Computed values

We ran r2SCAN+rVV10 on CsTb2Ag3Se5 (Cmcm) and found that its Cs-site Vzz is 6.16 ×10²¹ V/m², its Cs quadrupolar asymmetry parameter ηQ is 0.06, its modulus of the cesium nuclear quadrupole coupling e²Qq/h is 0.511 MHz and its position of the highest-frequency peak in the cesium NQR spectrum is 0.109 MHz.
When Y2Ag4Zn3 (Fmmm) is calculated with DFT-r2SCAN, the Y-site Vzz is 1.92 ×10²¹ V/m², the Y quadrupolar asymmetry parameter ηQ is 0.40, the Ag-site Vzz is 3.60 ×10²¹ V/m² and the Ag quadrupolar asymmetry parameter ηQ is 0.96.
When SrIr2In2 (P21/m) is calculated with DFT-r2SCAN, the Sr-site Vzz is 2.50 ×10²¹ V/m², the Sr quadrupolar asymmetry parameter ηQ is 0.52, the modulus of the strontium nuclear quadrupole coupling e²Qq/h is 18.5 MHz and the position of the highest-frequency peak in the strontium NQR spectrum is 3.01 MHz.
We ran r2SCAN+rVV10 on C9H13NO6 (P21) and found that its N-site Vzz is -9.72 ×10²¹ V/m², its N quadrupolar asymmetry parameter ηQ is 0.07, its modulus of the nitrogen nuclear quadrupole coupling e²Qq/h is 4.80 MHz and its position of the highest-frequency peak in the nitrogen NQR spectrum is 3.69 MHz.
When RbNaHfS3 (C2/c) is calculated with r2SCAN+rVV10, the Rb-site Vzz is 3.12 ×10²¹ V/m², the Rb quadrupolar asymmetry parameter ηQ is 0.68, the modulus of the rubidium nuclear quadrupole coupling e²Qq/h is 10.1 MHz, the position of the highest-frequency peak in the rubidium NQR spectrum is 5.41 MHz, the Na-site Vzz is -0.32 ×10²¹ V/m² and the Na quadrupolar asymmetry parameter ηQ is 0.65.
We ran DFT-r2SCAN on Mg3Cu4Al2 (C2/m) and found that its Al-site Vzz is 4.41 ×10²¹ V/m², its Al quadrupolar asymmetry parameter ηQ is 0.30, its modulus of the aluminum nuclear quadrupole coupling e²Qq/h is 15.6 MHz and its position of the highest-frequency peak in the aluminum NQR spectrum is 4.61 MHz.
When CaYCuTeS2 (Cmcm) is calculated with DFT-r2SCAN, the Cu-site Vzz is 2.75 ×10²¹ V/m², the Cu quadrupolar asymmetry parameter ηQ is 0.32, the modulus of the copper nuclear quadrupole coupling e²Qq/h is 14.6 MHz, the position of the highest-frequency peak in the copper NQR spectrum is 7.44 MHz, the Te-site Vzz is 9.77 ×10²¹ V/m² and the Te quadrupolar asymmetry parameter ηQ is 0.70.
We ran DFT-r2SCAN on Tl2MgSnO6 (R3) and found that its Mg-site Vzz is 0.21 ×10²¹ V/m², its Mg quadrupolar asymmetry parameter ηQ is 0.00, its modulus of the magnesium nuclear quadrupole coupling e²Qq/h is 1.01 MHz, its position of the highest-frequency peak in the magnesium NQR spectrum is 0.304 MHz, its Sn-site Vzz is 1.09 ×10²¹ V/m² and its Sn quadrupolar asymmetry parameter ηQ is 0.00.
When Sc3Cu4Ge2Si2 (Immm) is calculated with DFT-r2SCAN, the Cu-site Vzz is -1.84 ×10²¹ V/m², the Cu quadrupolar asymmetry parameter ηQ is 0.53, the modulus of the copper nuclear quadrupole coupling e²Qq/h is 9.81 MHz, the position of the highest-frequency peak in the copper NQR spectrum is 5.13 MHz, the Ge-site Vzz is 6.94 ×10²¹ V/m² and the Ge quadrupolar asymmetry parameter ηQ is 0.27.
When Ni2RhCu (I4/mmm) is calculated with DFT-r2SCAN, the Ni-site Vzz is -1.11 ×10²¹ V/m², the Ni quadrupolar asymmetry parameter ηQ is 0.00, the modulus of the nickel nuclear quadrupole coupling e²Qq/h is 4.36 MHz, the position of the highest-frequency peak in the nickel NQR spectrum is 2.18 MHz, the Rh-site Vzz is 0.17 ×10²¹ V/m² and the Rh quadrupolar asymmetry parameter ηQ is 0.00.
We ran r2SCAN+U on BaCuOsO5 (C2/c) and found that its Ba-site Vzz is 13.2 ×10²¹ V/m², its Ba quadrupolar asymmetry parameter ηQ is 0.61, its modulus of the barium nuclear quadrupole coupling e²Qq/h is 75.3 MHz, its position of the highest-frequency peak in the barium NQR spectrum is 39.9 MHz, its Cu-site Vzz is -2.21 ×10²¹ V/m² and its Cu quadrupolar asymmetry parameter ηQ is 0.08.
We ran DFT-r2SCAN on KLi2Au2As2 (R-3m) and found that its K-site Vzz is -0.64 ×10²¹ V/m², its K quadrupolar asymmetry parameter ηQ is 0.00, its modulus of the potassium nuclear quadrupole coupling e²Qq/h is 0.933 MHz, its position of the highest-frequency peak in the potassium NQR spectrum is 0.466 MHz, its Li-site Vzz is -0.01 ×10²¹ V/m² and its As-site Vzz is -20.5 ×10²¹ V/m².